Calculated properties

rev-vdW-DF2 run on bare RuAl(110), ordered monolayer of the thiol C2H6S (R-SH → RS* + ½ H2, R = ethyl), 5.32 molecules per nm², 2 per cell (remark: r2SCAN+rVV10's magnetism here may be an artefact) finished: average number of bonds formed with the substrate = 2 per molecule, average length of the bonds between the molecule's sulfur and surface ruthenium = 2.34 Å
rev-vdW-DF2 run on pristine (10-10) face of GaN, ordered monolayer of the phosphonic acid C2H7O3P (R-PO(OH)2 → RPO3H* + H*, R = ethyl, H* on a surface anion), 4.06 molecules per square nanometre, with 2 in the computational cell (remark: protons moved, so the layer isn't quite the equation's product) finished: average number of bonds formed with the substrate = 1.5 per molecule, average length of the bonds between the molecule's oxygen and surface gallium = 1.86 Å
rev-vdW-DF2 run on bare Ni(111), ordered monolayer of the alkyne C8H6 (R-C≡CH → RCC* + ½ H2, R = phenyl), 3.21 molecules per nm², 1 per cell finished: average number of bonds formed with the substrate = 6 per molecule, average length of the bonds between the molecule's carbon and surface nickel = 1.99 Å
rev-vdW-DF2 run on (111) face of bare copper, ordered monolayer of the phosphonic acid C6H2F5O3P (R-PO(OH)2 → RPO3H* + ½ H2, R = pentafluorophenyl), 3.64 molecules per square nanometre, with 2 in the computational cell finished: average number of bonds formed with the substrate = 2 per molecule
rev-vdW-DF2 run on pristine (100) face of ZrN, ordered monolayer of the phosphonic acid C6H7O3P (R-PO(OH)2 → RPO3H* + ½ H2, R = phenyl), 3.18 molecules per square nanometre, with 1 in the computational cell finished: average number of bonds formed with the substrate = 2 per molecule, average length of the bonds between the molecule's oxygen and surface zirconium = 2.21 Å
rev-vdW-DF2 run on (111) face of bare gold, ordered monolayer of the phosphonic acid C7H9O3P (R-PO(OH)2 → RPO3H* + ½ H2, R = benzyl), 3.43 molecules per square nanometre, with 1 in the computational cell (remark: without the herringbone reconstruction) finished: average number of bonds formed with the substrate = 2 per molecule, average length of the bonds between the molecule's oxygen and surface gold = 2.33 Å
rev-vdW-DF2 run on pristine (10-10) face of AlN, ordered monolayer of the phosphonic acid C2H7O3P (R-PO(OH)2 → RPO3H* + H*, R = ethyl, H* on a surface anion), 4.32 molecules per square nanometre, with 2 in the computational cell (remark: protons moved, so the layer isn't quite the equation's product; the molecules pull a cation off the surface, and may etch it) finished: average number of bonds formed with the substrate = 3 per molecule, average length of the bonds between the molecule's oxygen and surface aluminum = 1.84 Å
rev-vdW-DF2 run on bare Ag(111), ordered monolayer of the phosphonic acid C6H7O3P (R-PO(OH)2 → RPO3H* + ½ H2, R = phenyl), 3.47 molecules per nm², 1 per cell finished: average number of bonds formed with the substrate = 3 per molecule, average length of the bonds between the molecule's oxygen and surface silver = 2.39 Å